## RuSi (Pm-3m), slip by 1/2[11-1] on (112)
r²SCAN results
remark: not checked against measurements
theoretical shear strength from the maximum slope of the γ-surface slip path, with relaxation only perpendicular to the slip plane: 21.22 GPa
generalized stacking fault energy (GSFE) at the end of the slip path, relaxed only normal to the fault plane: 1884 mJ/m²

## LuPd2Si2 (I4/mmm), (100) top surface, current in that plane and perpendicular to [010], single crystal with fully diffuse surfaces
r2SCAN + a Boltzmann size-effect model results
remark: not checked against measurements; its bulk resistivity comes from a calculation that missed its lab check
square-wire resistivity at 295 K and 5 nm linewidth: 20.9 uOhm cm
square-wire resistivity at 295 K and 10 nm linewidth: 15.0 uOhm cm
square-wire resistivity at 295 K and 20 nm linewidth: 12.0 uOhm cm

## unsupported (111) thin film of fluorite-structured CeO$_{2}$ (Fm-3m) with 5 cation layers, NH$_{3}$ adsorbed on both faces, 1 per 51 Å² on each
r2SCAN on r2SCAN+rVV10 geometries results
remark: not checked against measurements; sensitive to the arrangement of H
absolute vacuum-level difference between the two surfaces: 0.00 eV

## F-terminated wurtzite ZnO(10-10) with 11.9 F/nm², reaction ZnI2* → Zn vacancy + ZnI2(g) at a top Zn atom (originally bonded to 4 F and 1 O), 1.34 nm² surface cell
r2SCAN+rVV10 results
remark: not checked against measurements; a state may be metastable; the surface is metastable, as it has a lower form
desorption energy of the volatile etch product: 2.64 eV

## gas-phase dissociative electron attachment e⁻ + Zn(OMe)2 → Zn(OMe)⁻ + OCH3
CCSD(T)//ωB97X-D3(BJ) results
remark: not checked against measurements
thermochemical threshold E$_{th}$(0 K): 2.02 eV

## single gas-phase pair of neutral Ne and Rb atoms, lowest electronic state found, unrestricted calculation
scalar-relativistic r2SCAN results
spin-squared expectation value ⟨S²⟩ at 0.5 Å: 0.76
spin-squared expectation value ⟨S²⟩ at 0.6 Å: 0.76
spin-squared expectation value ⟨S²⟩ at 0.7 Å: 0.76
spin-squared expectation value ⟨S²⟩ at 0.8 Å: 0.76
spin-squared expectation value ⟨S²⟩ at 0.9 Å: 0.76
spin-squared expectation value ⟨S²⟩ at 1 Å: 0.75

## clean molybdenum (110) surface, full inhibitor layer of pivalic acid (bound by tBuCOOH → C5H9O* + O* + ½ H2), A = 1.54 nm², θ = 2.6 molecules nm⁻²
r2SCAN+rVV10 results
remark: this method missed its lab check on layers' densities and losses; the first product reacted further
average reaction energy per molecule: -4.09 eV
adsorption reaction energy of the weakest-bound molecule in the layer (negative = exothermic): -3.77 eV

## amorphous phase of InGaZnO$_{4}$ (270 K/ps quench), O atom (bonded to 3 In and 1 Zn at 1.87 to 2.23 Å), defect-free quenched configuration #2
LAK on r2SCAN geometries results
remark: such values missed their lab check; a learned potential made the glass
¹⁷O quadrupole coupling constant (C_Q): 1.98 MHz

## Sr$_{2}$Pb$_{3}$ (P4/mbm), r²SCAN geometry
r2SCAN with spin–orbit coupling results
ballistic conductance per unit area across the (001) plane: 0.216 ×10¹⁵ S/m²
ballistic conductance per unit area across the (100) plane: 0.260 ×10¹⁵ S/m²
ballistic conductance per unit area across the (110) plane: 0.243 ×10¹⁵ S/m²
ballistic conductance per unit area across the (101) plane: 0.266 ×10¹⁵ S/m²
ballistic conductance per unit area across the (111) plane: 0.270 ×10¹⁵ S/m²

## clean Ge0.875Sn0.125(001)-2×1, strained to the lattice of Ge (−1.9%), reaction SiH4(g) → SiH3* + H* (dissociative adsorption) at the two atoms of one dimer (bare Ge and bare Ge), 2.56 nm² cell
r2SCAN+rVV10 results
remark: not checked against measurements; one random arrangement of the alloy
precursor-state adsorption energy before reaction (negative = bound): -0.36 eV
energy change on going from the separated reactants to the product: -1.51 eV

## CuAu-I ordered In$_{0.5}$Ga$_{0.5}$As (P-4m2), Hf dopant on a Ga site, In and Ga in alternate (001) planes (the real alloy is mostly random), charge +1, atom: In with 4 As at 2.62 to 2.66 Å, 4.2 Å from the defect
HSE06 ΔSCF on r2SCAN geometries results
remark: such values missed their lab check, which had only other elements; one k-point can split like atoms by about 0.3 eV
change in indium 3d binding energy from its perfect-crystal value: 0.27 eV

## rutile SnO$_{2}$ (P4$_{2}$/mnm), Ga dopant on a Sn site
DD-RSH-CAM results
remark: this method missed its lab check
lowest stable charge state: -1 e

## binding of HF to [WO$_{3}$F(OH)]²⁻ in water to give [WO$_{2}$F$_{2}$(OH)$_{2}$]²⁻
ωB97M-V/SMD//B3LYP-D4 with 12 explicit outer waters results
remark: not checked against measurements, and ωB97M-V/SMD's mean absolute error on binding constants is 1.8 log units; a structure keeps a stray imaginary mode
log K value for the reaction at 25 °C: 7.2
ΔG°_rxn(25 °C): -41.0 kJ/mol

## oxygen interstitial (O_i) in a-In-Ga-Zn-O with In:Ga:Zn = 1:2:1, at a site where it rests at charge 0 as a peroxide ion, with O bonded to Zn at 2.00 Å, Zn at 2.03 Å, Zn at 2.14 Å, and O bonded to Ga at 2.03 Å
HSE06 (relaxed in HSE06) results
remark: a learned potential made the glass; not checked against measurements, and a related check on crystals missed; one site in one model
effective Hubbard correlation energy U of the defect: -1.38 eV

## gaseous BMe2(SiCl3), name: dimethyl(trichlorosilyl)borane
binary-encounter-Bethe (BEB) theory on Hartree-Fock orbitals with an ωB97M-V threshold results
remark: not checked against measurements
peak total electron-impact ionisation cross-section: 19.1 Å²
electron energy at which the ionization cross section peaks: 72 eV

## otherwise clean Si(001)-2×1, reaction SiHCl* → Si* + HCl(g) (elimination from an adsorbed fragment; the group's Cl leaves with one of its own H atoms) bridging neighbouring atoms of two dimers in one row (Si and Si), 2.36 nm² cell
r2SCAN+rVV10 results
remark: the saddle covers only part of the step
ΔE$_{ZPE}$ of activation: -0.04 eV